First-principles data

R-3m LiPb(11-20) on P-4m2 CdZnTe2(112) [zincblende (110)] by r2SCAN+rVV10 (remark: this method failed a lab check: work of separation) -> work of separation 0.59 J/m²
CaGa$_{4}$O$_{7}$(100) (C2/c) on a ZnF$_{2}$(101) (P4$_{2}$/mnm) substrate by r2SCAN+rVV10 -> work of separation 1.57 J/m², shortest distance across 1.90 Å, interface dipole 0.39 eV
CuAlTe$_{2}$(110) (I-42d) on an InAs(110) (F-43m) substrate, lattice match 3 by r2SCAN+rVV10 -> work of separation 0.55 J/m², shortest distance across 2.38 Å, interface dipole 0.13 eV
ScAlN$_{2}$(100) (Pmc2$_{1}$) [wurtzite (11-20)] on an AgCoO$_{2}$(0001) (P6$_{3}$/mmc) substrate by r2SCAN+rVV10 -> work of separation 2.43 J/m², shortest distance across 2.07 Å, interface dipole -2.23 eV
Zr(0001) (P6$_{3}$/mmc) on an YScO$_{3}$(110) (Pnma) substrate by r2SCAN+rVV10 (remark: this method failed a lab check: work of separation) -> work of separation 2.40 J/m²
Fm-3m InTe(111) on R-3m Pt2Te3(0001) by r2SCAN+rVV10 -> work of separation 0.52 J/m², shortest distance across 2.97 Å, contact potential -0.51 eV
VH$_{2}$(111) (Fm-3m) on a ZrS$_{2}$(0001) (P-3m1) substrate by r2SCAN+rVV10 (remark: this method failed a lab check: work of separation) -> work of separation 0.64 J/m²
SrCuAs(0001) (P6$_{3}$/mmc) on an InGaZnO$_{4}$(11-20) (R3m) substrate by r2SCAN+rVV10 -> work of separation 1.22 J/m², shortest distance across 2.32 Å, interface dipole -2.48 eV
tetragonal Cu₂ZnGeS₄(110) covered by cubic Li₂Se(110) by r2SCAN+rVV10 -> work of separation 0.73 J/m², shortest distance across 2.31 Å, interface dipole -0.71 eV
Ta$_{2}$C(01-11) (P-3m1) on a NiAl(110) (Pm-3m) substrate by r2SCAN+rVV10 -> work of separation 3.29 J/m², shortest distance across 2.00 Å, contact potential -0.41 eV
Fm-3m LaS(100) on I-42d AgAlS2(101) by r2SCAN+rVV10 (remark: this method failed a lab check: work of separation) -> work of separation 1.19 J/m²
Pmc21 InGaN2(010) [wurtzite (10-10)] on Fdd2 Ba3P4(110) by r2SCAN+rVV10 -> work of separation 1.52 J/m², shortest distance across 1.79 Å
ZnS(110) (F-43m) on a LaRhO$_{3}$(100) (Pnma) substrate by r2SCAN+rVV10 -> work of separation 1.66 J/m², shortest distance across 2.05 Å, interface dipole 0.36 eV
Nb$_{2}$GaC(10-10) (P6$_{3}$/mmc) on a ScPdSb(110) (F-43m) substrate by r2SCAN+rVV10 (remark: this method failed a lab check: work of separation) -> work of separation 1.66 J/m²
Fddd TiSi2(010) on R32 Ni3Se2(10-11) by r2SCAN+rVV10 -> work of separation 2.06 J/m², shortest distance across 2.18 Å, contact potential -0.09 eV
CuI(110) (F-43m) on a CdSe(110) (F-43m) substrate by r2SCAN+rVV10 -> work of separation 0.72 J/m², shortest distance across 2.36 Å, interface dipole -0.03 eV
Si$_{3}$Ge(112) (P-4m2) [diamond structure (110)] on a Ga$_{2}$AsP(100) (P-4m2) [zincblende (110)] substrate, lattice match 2 by r2SCAN+rVV10 -> work of separation 2.61 J/m², shortest distance across 2.29 Å, interface dipole 0.13 eV
Cmcm Zr3AlN(010) on Fm-3m Ir(110) by r2SCAN+rVV10 -> work of separation 6.07 J/m², shortest distance across 2.32 Å, contact potential -0.80 eV
Co$_{2}$Si(101) (Pnma) on a SrSn(010) (Cmcm) substrate by r2SCAN+rVV10 -> work of separation 1.77 J/m², shortest distance across 2.61 Å, contact potential 2.96 eV
F-43m ZnTe(110) on Cmc21 K2Se3(100) by r2SCAN+rVV10 -> work of separation 0.55 J/m², shortest distance across 2.48 Å, interface dipole 0.69 eV
Pm-3m Sc3InN(100) on Pm-3m Ti3InN(100) by r2SCAN+rVV10 -> work of separation 2.74 J/m², shortest distance across 1.98 Å, contact potential -0.22 eV
Pm-3m BaZrO3(110) on Fm-3m Rb2SnCl6(110) by r2SCAN+rVV10 -> work of separation 0.30 J/m², shortest distance across 2.79 Å, interface dipole 0.17 eV
Na(110)/HfN(001) by r2SCAN+rVV10 -> work of separation 0.84 J/m², work of adhesion (at most twice the metal's surface energy) 0.53 J/m², contact angle 0 degrees, spacing 2.86 Å
NbSb$_{2}$(10-1) (C2/m) on a Rh(111) (Fm-3m) substrate by r2SCAN+rVV10 -> work of separation 2.61 J/m², shortest distance across 2.45 Å, contact potential -0.47 eV